Computed values

single Au atom adsorbed on the Ta(110) surface at a biaxial tensile strain of 3% by r2SCAN+rVV10 (remark: the program warned about an electronic state) -> shortest interatomic distance to Ta at the equilibrium adsorption site (lowest in energy) 2.68 Å, height h at the preferred adsorption site, above the top atom of the clean surface 1.97 Å, Bader charge at the preferred adsorption site -0.77 e, magnitude of the adatom's Hirshfeld magnetic moment (spin only) at the lowest-energy site 0.00 μB